Simulation summary

Compound  Symmetry  Method  Result
Ba2VSb2  Ibam  r²SCAN+rVV10  magnetic moment 0.60 Bohr magnetons per atom
CsCoFeO4  I-4  r²SCAN+U  site magnetic moment (max.) 3.54 Bohr magnetons; J_s 0.00 T; energy of the lowest non-ferromagnetic order relative to the ferromagnetic state -608 meV per magnetic atom